Simulation summary

Ge2ON2 [Cmc21], self-trapped hole by DFT (r2SCAN) => stabilisation energy of the self-trapped state 0.40 eV, Et − Ev 1.27 eV, lattice deformation energy 0.87 eV, hopping barrier 0.13 eV
Nb0.5Y0.5B2 [P6/mmm], random-alloy phase by DFT (r2SCAN) => alloy mixing energy E_mix -41.4 meV per atom, alloy interaction parameter -0.497 eV per shared site, crystal density 5.96 g cm⁻³, (V − V_Vegard)/V_Vegard -1.7 %
nickel zinc germanide Ni2Zn3Ge [Fd-3m], (111) surface plane, a half-occupied layer of Ge termination above 3 Zn by DFT (r2SCAN) => isotropic surface stress f (tensile positive) 1.4 N/m
LaNb7O12 [P21/c], interstitial H by r2SCAN with HSE06 band edges => (+/0) level relative to the valence band maximum 1.16 eV, (+/0) level's depth below the conduction band minimum 0.04 eV
BeZnSi2P4 [I-4] by DFT (r2SCAN) => V/N 18 A^3/atom
NaMg(SO4)F [C2/c], (110) surface, ending in O over NaSO by DFT (r2SCAN) => energy of occupied surface states above the valence band maximum 1.05 eV, offset of the empty surface band minimum below the bulk CBM 0.14 eV, isotropic surface stress f (tensile positive) 0.9 N/m
monoclinic zirconia [P21/c], Ta-Ga pair (Ta_Zr–Ga_Zr) by hybrid DFT (HSE06) (remark: the host may rearrange around Ga_Zr–Ta_Zr(+2)) => total spin moment for q = +2 2 μB
wurtzite GaN [P63mc], Cd on Ga's site next to a vacancy of Ga by hybrid DFT (HSE06) (remark: Cd_Ga–v_Ga(0) can rearrange into a lower defect; the host may rearrange around Cd_Ga–v_Ga(0); Cd_Ga–v_Ga can rearrange into a lower defect) => metastable (0/−) level relative to the valence band maximum 1.72 eV, metastable (0/−) level's depth below the conduction band minimum 1.48 eV
beta-gallium oxide [C2/m], Hf-Ca pair (Hf_Ga–Ca_Ga) by PBE0 => pairing energy for (Ca_Ga-Hf_Ga) (q = +1) from Ca_Ga (q = 0) + Hf_Ga (q = +1) (positive means attraction) 0.27 eV, pairing energy for (Ca_Ga-Hf_Ga) (q = 0) from Ca_Ga (q = -1) + Hf_Ga (q = +1) (positive means attraction) 0.55 eV
PuPS4 [P-1] by r2SCAN+rVV10 => monolayer total magnetic moment 5 μB per formula unit, layer height h from lowest to highest nucleus 5.33 Å, interlayer d-spacing of the bulk 6.84 Å, closest interlayer contact distance 3.57 Å
Mo2SeS3 [P3m1], self-trapped hole by r2SCAN+rVV10 (remark: no self-trapped carrier was found) => stabilisation energy of the self-trapped state 0.00 eV
rubidium strontium thorium sulfide Rb2SrThS4 [P2/m], Th vacancy (V_Th), at the defect's most favorable μ limit by r2SCAN+rVV10 with HSE06 band edges (remark: further charges may be stable) => defect formation energy E^f for a mid-gap Fermi level 3.12 eV
α-BeI2 [Ibam], Be vacancy, in equilibrium with the phases into which the crystal would decompose by r2SCAN+rVV10 with HSE06 band edges => defect formation energy E^f for a mid-gap Fermi level 1.99 eV
Zn0.75Cu0.25O [P63mc], random-alloy phase by DFT (r2SCAN) => V/N 12 A^3/atom
gadolinium tin oxide Gd8Sn3O8 [C2/m], (001) surface plane, a half-occupied layer of Sn termination above O by DFT (r2SCAN) => outward displacement of the outermost Sn atoms relative to the slab centre -0.60 Å
manganese titanium oxide Mn2TiO6 [P-31m], (10-10) surface plane, a half-occupied layer of MnO2 termination above a half-occupied layer of MnO2 and TiO2 by r2SCAN+U => surface formation energy 1.8 J/m2
SrMg5Ga2 [Immm], (011) surface, ending in half a plane of Sr over Mg by DFT (r2SCAN) => isotropic surface stress f (tensile positive) 0.2 N/m
Mo2FeB2 (molybdenum iron boride) [P4/mbm], (110) surface plane, Mo termination above 2 Fe and, on the other side, B termination above Mo2B2 by DFT (r2SCAN) => mean specific surface energy 3.44 J/m2, mean tensile surface stress averaged over in-plane directions 3.1 N/m
MgGa2SiN4 [I-42m], O dopant on a N site (O_N), at the defect's most favorable μ limit by r2SCAN with HSE06 band edges (remark: further charges may be stable) => energy of formation for net charge +1 with the electron chemical potential at the VBM -1.66 eV, energy of formation for net charge -1 with the electron chemical potential at the VBM 6.71 eV
Zr3Al2 intermetallic [P42/mnm], (101) surface plane, Al termination above Zr by DFT (r2SCAN) => surface formation energy 1.8 J/m2
ErCuSn intermetallic [P63/mmc], (20-21) surface plane, Er termination above Sn by DFT (r2SCAN) => E_vac − EF 3.7 eV
α-V3S (101) surface, a half-occupied layer of S termination above V by DFT (r2SCAN) => E_vac − EF 3.8 eV
sodium manganese telluride Na6MnTe4 [P63mc], (11-20) surface plane, Na (out of NaTe) termination above Te (out of NaTe) and Na by r2SCAN+rVV10 => isotropic surface stress f (tensile positive) 0.0 N/m
Hg2GeSiAs4 [I-4], Li dopant on a Hg site (Li_Hg), 2c site (0, 0.5, 0.25) by hybrid DFT (HSE06) => (0/−) level relative to the valence band maximum 0.04 eV, (0/−) level's depth below the conduction band minimum 0.05 eV
ordered Sb2Se0.75S2.25 [P-1], Sn dopant on a Sb site (Sn_Sb), 2i site, fractional coordinates 0.14, 0.82, 0.53, growth regime where this defect forms most readily by r2SCAN+rVV10 with HSE06 band edges => defect formation energy E^f for a mid-gap Fermi level 0.29 eV
alumotantite (aluminum tantalate), W dopant on a Ta site (W_Ta) by DD-RSH-CAM => (+/0) level relative to the valence band maximum 3.82 eV, (+/0) level's depth below the conduction band minimum 2.35 eV, (0/−) level relative to the valence band maximum 4.33 eV, (0/−) level's depth below the conduction band minimum 1.84 eV, (−/2−) level relative to the valence band maximum 5.40 eV, (−/2−) level's depth below the conduction band minimum 0.77 eV
LiAlTe2 (lithium aluminum telluride) [I-42d], Mg dopant on a Li site (Mg_Li), at the defect's most favorable μ limit by r2SCAN+rVV10 with HSE06 band edges => energy of formation for net charge +1 with the electron chemical potential at the VBM -1.27 eV, energy of formation for net charge -1 with the electron chemical potential at the VBM 4.06 eV
corundum-type Mg4Nb2O9, O vacancy (V_O), 6f site at (0.29, 0, 0.25) by r2SCAN with HSE06 band edges (remark: further charges may be stable) => zero-phonon transition energy for hole capture by the q = +1 defect 3.13 eV, lattice relaxation energy for hole capture by the +1 charge state 1.19 eV, average phonon energy for hole capture in charge state +1 60 meV, lower limit on the Huang–Rhys factor for hole capture by a center of charge +1 19.6, classical barrier ΔEb for non-radiative hole capture in the +1 charge state 0.80 eV, emission peak energy for radiative hole capture in charge state +1 1.95 eV
Ag2SnSe2S [Cmc21], neutral Ag vacancy (V_Ag), Ag-rich by r2SCAN+rVV10 => E_f 0.6 eV
cesium lithium vanadium oxide Cs2LiVO4 [Cmc21], (010) surface plane, Cs termination above Cs and O by DFT (r2SCAN) => isotropic surface stress f (tensile positive) 0.2 N/m
calcium copper chromium sulfide CaCuCrS3 [P21/m], (10-1) surface plane, Ca termination above S, from the bulk band edges by DFT (r2SCAN) => E_vac − E_VBM 2.7 eV
Bi2Se3 (bismuth selenide) [C2/m], Se vacancy (V_Se), 4i site, fractional coordinates 0.43, 0, 0.14, growth regime where this defect forms most readily by r2SCAN+rVV10 with HSE06 band edges (remark: further charges may be stable) => defect formation energy E^f for a mid-gap Fermi level 0.52 eV